When Ba$_{2}$SmMoO$_{6}$ (C2/m, no. 12) is calculated with r2SCAN+U, an upper bound, the ferroelectric double-well depth is 0.0 meV per atom and the polarization switching barrier is 0.0 meV per atom.